{"compound": "PtCuAl", "space_group": "P3m1", "method": "MACE-MPA-0 (machine-learned potential)", "mean atomic volume [Å3/atom]": 14.3}
{"compound": "GaAl2N3", "space_group": "P3m1", "method": "PET-OMAD-S (machine-learned potential)", "mean atomic volume [Å3/atom]": 10.8}
{"compound": "W3Re", "space_group": "Immm", "system": "uniaxially strained by +1.5% along [001]", "method": "LDA", "density of electronic states g(E) within roughly 0.2 eV on either side of the Fermi level [states/eV per atom]": 0.652, "⟨v_F⟩ [10⁵ m/s]": 6.197}
{"compound": "ZrHfSi4", "space_group": "P2/c", "method": "SevenNet-0 (machine-learned potential)", "mean atomic volume [Å3/atom]": 16.4}
{"compound": "Ge2SiC", "space_group": "Pmm2", "system": "uniaxially strained by +2% along [010]", "method": "revPBE", "density of electronic states g(E) within roughly 0.2 eV on either side of the Fermi level [states/eV per atom]": 0.218, "⟨v_F⟩ [10⁵ m/s]": 8.968}
{"compound": "chalcopyrite LiInTe2", "space_group": "I-42d", "method": "r²SCAN", "average electron effective mass [m_0]": 0.25}
{"compound": "SiGe", "space_group": "Ama2", "method": "GW (G₀W₀@PBE)", "calculated lowest direct bandgap [eV]": 0.935}
{"compound": "Ba2SrHf3O9", "space_group": "P4/mmm", "method": "SevenNet-l3i5 (machine-learned potential)", "softest optical mode frequency at q = 0 (negative if unstable) [cm-1]": 33.24}
{"compound": "Zn2SnO4", "space_group": "Pbam", "system": "-0.5% biaxial strain in the (001) plane", "method": "PBEsol", "mean atomic volume [Å3/atom]": 11.6}
{"compound": "Ta2NbC3", "space_group": "P-6", "method": "r²SCAN", "density of electronic states g(E) within roughly 0.2 eV on either side of the Fermi level [states/eV per atom]": 0.565}
{"compound": "HfWTi2Si4", "space_group": "Pm", "system": "uniaxially strained by -1% along [010]", "method": "PET-OMAD-S (machine-learned potential)", "energy difference ΔE with respect to the unstrained lattice [meV atom⁻¹]": 0.897, "uniaxial tensile stress (negative in compression) [GPa]": -1.549}
{"compound": "tetragonal tungsten disilicide", "space_group": "I4/mmm", "system": "ε_biax = -3.6% in the (001) plane, all other strains zero", "method": "PET-MAD-S 1.6 (machine-learned potential)", "energy difference ΔE with respect to the unstrained lattice [meV atom⁻¹]": 62.42, "mean biaxial stress (tension positive) [GPa]": -23.38}
{"compound": "ScZnAlO4", "space_group": "R3m", "system": "-1% isotropic strain within the (0001) plane", "method": "rigid-ion Morse (force field)", "mean atomic volume [Å3/atom]": 10.6}
{"compound": "PbSiC2", "space_group": "P3m1", "method": "PBE", "mean atomic volume [Å3/atom]": 14.4}
{"compound": "RbLiTa2O6", "space_group": "R32", "system": "pressurized to 20 GPa", "method": "PBEsol", "change in cell volume [%]": -11.32}
{"compound": "HfWO5", "space_group": "Pmma", "system": "pressurized to 5 GPa", "method": "PBEsol", "mean atomic volume [Å3/atom]": 12.2}